{"formula": "AlF₃ in its bulk form", "sg": "R-3c", "case": "etch reaction AlF3(s) + 2 iPrOH(g) → AlF(OiPr)2(g) + 2 HF(g)", "xc": "r2SCAN+rVV10", "energy of the overall reaction per atom removed [eV]": 4.39}
{"formula": "HfF₄(100) with a single HfF₄ unit added", "case": "reaction Hf* + 4 F* + 4 CH3OH(g) → Hf(OCH3)4(g) + 4 HF(g) at the added Hf atom (originally bonded to 6 F), 1.52 nm² slab cell", "xc": "rev-vdW-DF2//r2SCAN+rVV10", "remark": "r2SCAN+rVV10 missed its lab check on which materials etch", "energy of the overall reaction per atom removed [eV]": 3.16}
{"formula": "amorphous ZrF₄", "case": "reaction Zr* + 4 F* + HBr(g) → Zr vacancy + ZrF3Br(g) + HF(g) at a top Zr atom (originally bonded to 6 F), 1.39 nm² slab cell", "xc": "ωB97M-V//r2SCAN+rVV10", "remark": "r2SCAN+rVV10 missed its lab check on which materials etch; one site of one small amorphous model", "energy of the overall reaction per atom removed [eV]": 3.19}
{"formula": "MgF₂ in its bulk form", "sg": "P42/mnm", "case": "etch reaction MgF2(s) + CF3COOH(g) → MgF(CF3COO)(g) + HF(g)", "xc": "ωB97M-V//r2SCAN+rVV10", "remark": "only r2SCAN+rVV10 has a lab check's verdict", "energy of the overall reaction per atom removed [eV]": 3.75}